Simulation summary

Compound  System  Functional  Remark  Stable charge state q at E$_F$ = E$_V$ (amorphous InGaZn$_4$O$_7$) [e]  Most stable charge state when E$_F$ lies at the CBM of a-InGaZn$_4$O$_7$ [e]
interstitial O atom in the vicinity of the a-Al$_2$O$_3$/a-InGaZn$_4$O$_7$ interface  within amorphous Al$_2$O$_3$, 5.1 Å off interface 1, attached to 3 Al in charge state q = 0, to 3 Al in charge state q = -2  HISS  one site in one model; shallow levels aren't counted; the defect moves or rebonds away from this site  0.00  -2